compound & space group & case & functional & remark & result \\
\hline
TiNbO4 & Cm & neutral vacant Nb site (site 2 of 3), supercell size: 36 atoms & HSE12 & doubtful: the run may have ended in a false, metastable or unconverged electronic or spin state & DOS within ~0.4 eV of EF 0.220 states/eV per atom \\
Ti4Nb4Rh & I4/mmm & Ta dopant on a Nb site, on 1 of 12 sublattice sites & rev-vdW-DF2 & - & DOS within ~0.4 eV of EF 1.368 states/eV per atom \\
WOBr2I2 & C2/m & S dopant on a Br site, 10% S doping & hybrid DFT (HSE06) & - & DOS within ~0.4 eV of EF 0.166 states/eV per atom \\
Ca2Pd6Si & R-3m & Pb dopant on a Si site, on 1 of 4 sublattice sites & DFT (r2SCAN) & - & DOS within ~0.4 eV of EF 0.232 states/eV per atom \\
TiMoAlN & P63mc & - & mBEEF & - & DOS within ~0.4 eV of EF 0.576 states/eV per atom \\
V14WMo & Cmmm & neutral W-on-vanadium antisite (site 2 of 6), supercell size: 32 atoms & OFR2 & - & DOS within ~0.4 eV of EF 1.427 states/eV per atom \\
Mg5IrPt4 & P4/mmm & neutral vacant Ir site, supercell size: 40 atoms & optB88-vdW & - & DOS within ~0.4 eV of EF 0.304 states/eV per atom \\
La2MnRh4B4 & C2/m & - & DFT (r2SCAN) & - & DOS within ~0.4 eV of EF 0.352 states/eV per atom; spin polarization ratio near the Fermi energy 0.00 %; largest on-site spin moment 2.512 Bohr magnetons; ΔH_mix relative to La2Mn5B4 (Fmmm) and La2Rh5B4 (Fmmm) -14.32 meV atom⁻¹ \\
HfAuIn & Cmcm & - & DFT (PBEsol) & - & DOS within ~0.4 eV of EF 0.381 states/eV per atom \\
Pd2GeSi & P4mm & - & DFT (PBEsol) & - & DOS within ~0.4 eV of EF 0.276 states/eV per atom \\
B2 FeSi & - & Sn dopant on a Fe site, 12.5% Sn doping & PBEsol+SOC & - & DOS within ~0.4 eV of EF 0.629 states/eV per atom; total magnetization of the cell 2.614 Bohr magnetons; largest on-site spin moment 0.751 Bohr magnetons; largest single-atom μ_orb (magnitude) 0.007 Bohr magnetons \\
CaAu6Si2 & P4/mmm & - & r2SCAN+SOC & - & DOS within ~0.4 eV of EF 0.291 states/eV per atom \\